LaRh3Ga2 (space group P6/mmm, No. 191) | PBEsol (remark: doubtful) | density of states within about 0.2 eV of the Fermi energy: 0.594 states/eV per atom
Ru2Rh (space group P6_3/mmc, No. 194) | vdW-DF-cx | density of states within about 0.2 eV of the Fermi energy: 0.984 states/eV per atom
Co5IrNi3 (space group P31m, No. 157) | TASK | density of states within about 0.2 eV of the Fermi energy: 0.907 states/eV per atom | electron spin polarization in an energy window around EF: -68.38 % | largest local magnetic moment (spin contribution): 1.953 μ_B
TiNb (space group Pm-3m) | r2SCAN+SOC | density of states within about 0.2 eV of the Fermi energy: 1.965 states/eV per atom